Calculated properties

According to r²SCAN, tetragonal CaIn6Ni4 [#121] has an average volume per atom of 19.2 Å³/atom.

At the r²SCAN level, zirconium tin carbide MAX phase(10-10) surface [#194] shows a surface formation energy of 1.58 J m⁻².

According to r²SCAN, hexagonal HgN2Ti3 [#194] has an incompressibility of 183 GPa.

According to r²SCAN, cubic CaCu3Ni4O12 [#204] has an average volume per atom of 9.0 Å³/atom.

According to r²SCAN, rhombohedral ferric fluoride has a shear modulus of elasticity of 37 GPa and an E of 73 GPa.

According to HSE, tetragonal MnS4Zn3 [#115] has a calculated band gap of 3.48 eV.

According to r²SCAN, trigonal vanadium hemicarbide (V2C) [#164] has an incompressibility of 236 GPa.

At the r²SCAN level, orthorhombic O5Sc2Ti(110) surface [#36] shows a surface formation energy of 0.91 J m⁻².

According to r2SCAN+U, orthorhombic AlO5Ti2 [#63] has a calculated band gap of 0.19 eV.

At the r²SCAN level, Zr3Zn [Pm-3m] shows a magnetization M of 0.00 μB per atom.

According to r²SCAN, monoclinic sodium orthotellurate (Na6TeO6) [#14] has a ΔEf of -1.64 eV per atom.

According to r²SCAN, Cu2ZnSiSeS3 [Cm] has a calculated band gap of 1.44 eV.